am-Al2O3 with a surface F concentration of 7.2 at./nm², surface F atom (bonded to Al, and to Si of the adsorbate; 0.1 Å below the adsorbate-free surface's top heavy atom) beside reacted SiF4 (split into F3Si (on Al, F and O) and F (on Al)), adsorption density 0.90 nm⁻² | r2SCAN+rVV10 (remark: one small patch, and a learned potential made the glass; the surface is metastable, as it has a lower form; other products may be lower) | interatomic distance between bonded F and Al atoms: 1.72 Å | interatomic distance of the F-Si bond (substrate to adsorbate): 2.01 Å